MgCN₂ (space group R-3m), pressure: 12 GPa / r2SCAN / volume 9.8 Å³/atom
Hf₂InC (space group R3m) / r2SCAN / density of states within about 0.2 eV of the Fermi level 0.219 states/eV per atom / mean Fermi velocity 6.713 10⁵ m/s